- zinc tin nitride (ZnSnN2) [#115], temperature: 300: r2SCAN+rVV10 κph ∥ c (300 K, BTE, r2SCAN) 57.46 W/(m·K)
- GaSiPN4 [Cc], (110) surface: r²SCAN (remark: may be polar) surface energy 2.42 J/m²
- Zr9S2 [#14]: r²SCAN second-largest principal plasma energy ħω_p as a fraction of the largest 0.93, total solar absorptance of a smooth, flat surface 40 %, luminous transmittance in daylight (10 nm film) 20 %, plasmonic quality factor −ε1/ε2 at 633 nm 0.04, reflectance (633 nm) 58 %, ΔR between polarizations at 633 nm 2 points
- (120)-oriented Sr6GeN2Se surface [#31]: r²SCAN surface energy 0.75 J/m²
- YOI [Pnma]: r2SCAN+rVV10 net magnetic moment μ 0.00 Bohr magnetons per atom
- Ag2ZnO2 [#92]: r²SCAN volume per atom 14.1 Å3/atom
- Mg4AuGaSi [#123]: r²SCAN net magnetic moment μ 0.00 Bohr magnetons per atom
- AlNOF4 [#7]: HSE calculated minimum vertical gap between the valence and conduction bands 4.60 eV
- Sc2O3 [R-3c], temperature: 300: Boltzmann equation in the hybrid HSE06 HSE06 lattice thermal conductivity κ_lat at 300 K, averaged over x, y and z 15.8 W/(m·K), lowest principal lattice thermal conductivity (LTC) at 300 K from an HSE06 phonon BTE calculation 15.81 W/(m·K), ratio of maximum to minimum directional lattice thermal conductivity at 300 K from the Boltzmann transport equation with HSE06 1.00, avg. phonon linewidth/frequency (300 K, BTE, HSE06) 1.39 %, off-diagonal share of the lattice thermal conductivity at 300 K in an HSE06 BTE calculation 3.11 % [experiment: Sc2O3 (bixbyite, Ia-3): thermal conductivity = 17 W/(m K) (298 K)]
- RaNiO3 [#62]: r2SCAN+U E_f -1.48 eV atom⁻¹
- PbHfSe3 [#62], temperature: 600, bands: hse06, carriers: electrons, doping: 19: strained cells' stresses (r2SCAN+rVV10) AMSET input longitudinal modulus 60 GPa
- TiSnO4 [Cmm2]: an optimally tuned hybrid (PBE-based, with a spin-orbit correction) calculated energy difference ΔEg between the smallest direct and fundamental band gaps using the optimally tuned (OT) hybrid 0.00 eV
- copper metavanadate (CuV2O6) [#14]: r2SCANh calculated minimum vertical gap between the valence and conduction bands 2.16 eV, density 4.87 g/cm^3, E_hull (compound itself excluded from the hull) 37 meV atom⁻¹
- RbPd5Sb3 [#63]: r2SCAN, from the Fermi surface mean intraband plasma frequency 2.88 eV
- CsBa3 [#225]: r2SCAN+rVV10, from the Fermi surface mean intraband plasma frequency 1.71 eV
- Pt2GeP2S [#29]: HSE calculated minimum vertical gap between the valence and conduction bands 1.50 eV, density 9.56 g/cm^3, E_hull (compound itself excluded from the hull) 27 meV atom⁻¹
- KMoO2F [#152]: G₀W₀@r2SCAN band narrowing at EF from r2SCAN to G0W0 3 %, occupied band width W_occ (G0W0 starting from r²SCAN) 1.58 eV, Fermi-level renormalisation factor Z from single-shot GW on r²SCAN 0.56
- gallium niobate (GaNbO4) [#13]: Meep, on r2SCAN with the gap of HSE06 193 nm extinction ratio as a wire-grid polarizer 35.6 dB, WGP transmission T (λ = 193 nm) 22 %
- CaGa2N2 [#194]: r²SCAN E_f -0.77 eV atom⁻¹
- ThOs2P2 [#62]: r2SCAN with spin-orbit coupling E_inv (r2SCAN, negative for inverted bands) 0.43 eV
- monoclinic NaSbS2 [C2/c]: G₀W₀@r2SCAN (with r2SCAN's spin-orbit coupling added) calculated min. direct gap (G0W0, incl. SOC) 1.90 eV, calculated direct QP gap minus fundamental QP gap (G_0W_0, SOC included) 0.00 eV
- Ba3In2Te4 [#164]: r²SCAN density 5.29 g/cm^3, E_hull (compound itself excluded from the hull) 37 meV atom⁻¹, cohesive energy Ec 3.70 eV atom⁻¹
- TlAgCd2Te4 [#31]: r2SCAN+rVV10 rigidity modulus 12 GPa, Young's modulus E 33 GPa
- Ti2Pt9Sn [#123]: GGA-PBEsol density 17.88 g/cm^3, E_hull (compound itself excluded from the hull) -1 meV atom⁻¹, density of states at the Fermi energy 0.30 per eV per atom